Calculated properties

4H-SiC [P63mc], Mn on Si's site, 4H polytype, charge +1, spin 1, on the hexagonal site of Si, about C3v symmetry, nucleus: C with 4 Si at 1.88 to 1.89 Å, 4.74 Å from the atom with the most spin, mean of 6 alike by DFT-HSE06 (remark: may be spin-contaminated) → isotropic ¹³C hyperfine coupling a -0.54 MHz, axial ¹³C hyperfine coupling b (A∥ = a + 2b) -0.64 MHz, net spin on the atom (in its Voronoi cell) -0.015 electrons, net p spin on the atom (in its PAW sphere) -0.009 electrons
C [Fd-3m], vacancy of C next to interstitial H, charge -1, spin 1, about C3v symmetry, nucleus: C with 3 C at 1.49 to 1.50 Å, with the most spin, mean of 3 alike by DD-PBE0 on HSE06 geometries → isotropic ¹³C hyperfine coupling a 110 MHz, axial ¹³C hyperfine coupling b (A∥ = a + 2b) 27.2 MHz, net spin on the atom (in its Voronoi cell) 0.482 electrons